r2SCAN run on Ti3Co4In (R-3m) finished: reflectivity for light of wavelength 450 nm = 55 %, reflectivity for light of wavelength 550 nm = 54 %, reflectivity for light of wavelength 633 nm = 55 %, reflectivity for light of wavelength 650 nm = 55 %
r2SCAN run on Y5Co2Zn (I4/mcm) finished: formation energy from the elements = -0.11 eV per atom
r2SCAN run on InSe₂O₅F (C222₁, No. 20) finished: V/N = 14.8 Å³ per atom
r2SCAN run on CaTaRh (P4/nmm) finished: Ta 5d PDOS per atom integrated over occupied states = 4.1, Ta 5d-band center vs. EF (occupied states) = -2.54 eV, Rh 4d PDOS per atom integrated over occupied states = 8.3, Rh 4d-band center vs. EF (occupied states) = -3.37 eV
HSE06 run on bismuth(III) sulfate (Bi₂(SO₄)₃) (C2/c, No. 15) finished: calculated minimum direct band gap = 5.84 eV, calculated energy gap including spin-orbit interaction = 4.61 eV, calculated Eg^dir (with SOC) = 4.72 eV
r²SCAN shifted to the HSE06 gap run on Ta2O5 (Pbam) finished: refractive index along the a axis at 589 nm = 1.86, nb(589 nm) = 1.95, c-axis refractive index at 589 nm = 1.95 [experiment: Ta2O5 (phase not stated): refractive index 2.28 (at 400 nm)]
r2SCAN run on BaSr2Ca3 (P4/mmm) finished: V/N = 51.1 Å³ per atom
r²SCAN+U run on Sr₂FeF₆ (P2₁/c, No. 14) finished: calculated minimum direct band gap = 3.56 eV
r2SCAN run on Mo₁₂Ge₃Si (Pmmm, No. 47) finished: average volume of molybdenum atoms by Bader partitioning = 14.8 Å³, average volume of germanium atoms by Bader partitioning = 15.3 Å³, average volume of silicon atoms by Bader partitioning = 14.7 Å³
r2SCAN run on BaGe2 (Pnma) finished: electron effective mass along b = 0.44 m0, me* along c = 0.44 m0, effective electron mass in the a direction = 0.86 m0
r2SCAN run on NiPd3Cu2 (Cmmm) finished: resistivity × MFP, worst axis = 17.1 ×10⁻¹⁶ Ω m², spin polarization of the current = 57 %
r2SCAN run on Ni4PdCu (C2/m) finished: Ni 3d contribution to N(EF) in states per eV per Ni atom = 1.46, Pd 4d contribution to N(EF) in states per eV per Pd atom = 0.43, Cu 3d contribution to N(EF) in states per eV per Cu atom = 0.29
r²SCAN+U run on Ba4Co3NbO12 (P1) finished: C24 = 4.1 GPa, C25 = 0.0 GPa, C26 = 0.5 GPa, C34 = -2.7 GPa, C35 = 0.9 GPa, C36 = -0.5 GPa
r2SCAN run on YPtGe₂ (Immm, No. 71) finished: interband ε2 averaged over 800–2500 nm = 22
r²SCAN+SOC run on Ag₂CuRhF₆ (P2₁/c, No. 14) finished: r²SCAN energy gap with spin-orbit interaction = 0.38 eV
r²SCAN+SOC run on RbTl₂Ga₃F₁₂ (R3̄m, No. 166) finished: hole-band spin splitting = 0.00 meV, α (VB spin splitting) = 0.00 eV Å, spin splitting of the conduction band = 0.00 meV, SOC-induced spin-splitting parameter α (conduction band) = 0.00 eV Å